Simulation summary

* silanol-terminated SiO₂(101) in the α-cristobalite structure, α_OH = 4.9 OH/nm² (single silanols only), reaction O-H* + AlEt3 → O-AlEt2* + C2H6 (first ligand exchange), 1.63 nm² cell: ωB97M-V//r2SCAN+rVV10 (remark: r2SCAN+rVV10 missed its lab check on barriers) surface reaction barrier from the adsorbed reactant, E_act 0.68 eV, apparent activation energy (TS relative to the separated reactants) -0.66 eV, reverse barrier from the adsorbed products 1.86 eV